- Pd12Ag3Sb (space group P4/mmm): HSE maximum absolute site-projected moment within Pd spheres 0.41 Bohr magnetons
- AlMoF6 (space group Fm-3m): HSE maximum absolute site-projected moment within Mo spheres 1.76 Bohr magnetons